Simulation summary

| compound | symmetry | case | method | remark | result |
|---|---|---|---|---|---|
| rock-salt MgS | - | Cl substituting for S, optimal growth conditions for forming the defect | r2SCAN with HSE06 band edges | further charges may be stable | defect formation energy ΔHD,q (q = +1, EF = EV) -2.40 eV; defect formation energy ΔHD,q (q = 0, EF = EV) 1.38 eV |
| NbMoS4 | Cmm2 | - | r2SCAN+rVV10 | - | formation enthalpy -1.1 eV per atom |
| rock-salt TaC | - | Va_Ta-mediated Ru_Ta diffusion | DFT-r2SCAN | The lowest form has the vacancy as far from the guest as the definition allows, so they may repel, and be kept together only by the definition | ΔEm for 3D migration 4.72 eV; energy of the highest-lying transition state in which the impurity atom moves 3.19 eV |
| α-V2O5 | Pmmn | F substituting for O, 4e site (0.25, 0.1, 0.49) | DFT-HSE06 | - | photoluminescence linewidth at 300 K for recombination of a valence-band hole with the defect in charge state 0 0.70 eV |